DFT results

When rhombohedral calcium titanate (R3c, No. 161) is calculated with r2SCAN meta-GGA, the frequency of the highest optical mode at q = 0 neglecting LO–TO splitting is 831 cm-1, the wavenumber of the most intense Raman band in the 120–400 cm⁻¹ region is 262 cm-1, the Raman efficiency of the most intense line between 120 and 400 cm⁻¹ is 1356.1 10⁻⁹ per cm and steradian, the total Raman scattering efficiency in the 120–400 cm⁻¹ range (excluding LO modes) is 4335.6 10⁻⁹ per cm and steradian and the fraction of the full spectrum's integrated Raman intensity due to the strongest line from 120 to 400 cm⁻¹ is 23 %.

We ran r2SCAN+rVV10 on AlI3 (Pnma) and found that its frequency of the highest optical mode at q = 0 neglecting LO–TO splitting is 417 cm-1, its wavenumber of the most intense Raman band in the 120–400 cm⁻¹ region is 134 cm-1, its Raman efficiency of the most intense line between 120 and 400 cm⁻¹ is 664.6 10⁻⁹ per cm and steradian, its total Raman scattering efficiency in the 120–400 cm⁻¹ range (excluding LO modes) is 758.6 10⁻⁹ per cm and steradian and its fraction of the full spectrum's integrated Raman intensity due to the strongest line from 120 to 400 cm⁻¹ is 40 %.

We ran r2SCAN meta-GGA on trigonal NiSi4 (P-3m1, No. 164) and found that its frequency of the highest optical mode at q = 0 neglecting LO–TO splitting is 489 cm-1, its min. optical phonon freq. is 84 cm-1 and its phonon ω_rms is 319 cm-1.

We ran r2SCAN meta-GGA on orthorhombic BeHf2Si (Pmn21, No. 31) and found that its frequency of the highest optical mode at q = 0 neglecting LO–TO splitting is 609 cm-1, its min. optical phonon freq. is 106 cm-1 and its phonon ω_rms is 326 cm-1.

When tetragonal Mg2SrGe2 (I4/mmm, No. 139) is calculated with r2SCAN meta-GGA, the frequency of the highest optical mode at q = 0 neglecting LO–TO splitting is 281 cm-1, the min. optical phonon freq. is 90 cm-1 and the in-phase vibration frequency of Sr and its periodic replicas is 92 cm-1.

We ran r2SCAN meta-GGA on trigonal Rh3Ni2LaH6 (P3m1, No. 156) and found that its frequency of the highest optical mode at q = 0 neglecting LO–TO splitting is 1439 cm-1, its min. optical phonon freq. is 67 cm-1 and its in-phase vibration frequency of H and its periodic replicas is 1026 cm-1.

When cubic Zr4H15 (I-43d, No. 220) is calculated with r2SCAN meta-GGA, the frequency of the highest optical mode at q = 0 neglecting LO–TO splitting is 1515 cm-1, the min. optical phonon freq. is 120 cm-1 and the in-phase vibration frequency of H and its periodic replicas is 1095 cm-1.

We ran r2SCAN meta-GGA on hexagonal HfKCsCl6 (P63mc, No. 186) and found that its frequency of the highest optical mode at q = 0 neglecting LO–TO splitting is 332 cm-1, its wavenumber of the most intense Raman band in the 120–400 cm⁻¹ region is 332 cm-1, its Raman efficiency of the most intense line between 120 and 400 cm⁻¹ is 95.8 10⁻⁹ per cm and steradian, its total Raman scattering efficiency in the 120–400 cm⁻¹ range (excluding LO modes) is 282.7 10⁻⁹ per cm and steradian and its fraction of the full spectrum's integrated Raman intensity due to the strongest line from 120 to 400 cm⁻¹ is 32 %.